* H4PbNCl3 (R3, No. 146): HSE06 calculated min. direct gap 3.755 eV
* In3Ga3As2Bi4 (Pmm2, No. 25): r2SCAN enthalpy of formation -0.12 eV/atom
* Na3Sr3AsSb2 (P-62m, No. 189), 4.5 GPa: r2SCAN calculated min. direct gap 1.469 eV
* Ra2Mg4Se3S3 (C2, No. 5): r2SCAN hole effective mass (harmonic mean over directions) 0.471 mₑ, ω_max(Γ) of the simulation cell 314.4 cm^-1, mixing enthalpy with respect to Immm RaMg2S3 and Immm RaMg2Se3 -0.418 meV per atom
* rutile VO2 (P42/mnm), at 4.5 GPa: r2SCAN calculated Eg 0.00 eV [observed: VO2 (P21/c) at ambient pressure: band gap 0.6 eV (298 K)]
* LiCa2La3Co3Cu3 (C2, No. 5): LDA density of electronic states g(E) within roughly 0.4 eV on either side of the Fermi level 0.724 states/eV per atom
* MoRu2Si (P4/mmm): PET-OMAD-S (machine-learned potential) c44 156.3 GPa, Poisson's ratio (Voigt–Reuss–Hill average) 0.289, vL (polycrystal) 6.664 km s⁻¹, transverse sound velocity vt of the polycrystalline aggregate 3.632 km s⁻¹, Debye temperature from elastic wave velocities 509.5 K
* CuZn2GaTe4 (I-42m, No. 121), under biaxial strain of -0.8% in the (100) plane: r2SCAN ΔE vs. the undeformed cell 0.805 meV per atom, average in-plane stress (tensile positive) -0.587 GPa
* aluminum vanadate (Fd-3m, No. 227): AK13 (remark: doubtful) effective mass of electrons 3.45 mₑ
* Ba2Cd2Au4ZnHg (C222, No. 21): r2SCAN+SOC enthalpy of formation -0.55 eV/atom
* GaAlB3N5 (R3m), at 5 GPa: PBEsol calculated min. direct gap 3.326 eV
* BaCaBiSbO6 (R3, No. 146): r2SCAN calculated density 6.707 g/cm^3, average nearest-neighbor distance 2.134 Å, cell length a 5.994 Å, c-axis lattice parameter 14.42 Å, mean interatomic distance between calcium and its 6 nearest neighbouring atoms 2.455 Å, mean interatomic distance between barium and its 6 nearest neighbouring atoms 2.810 Å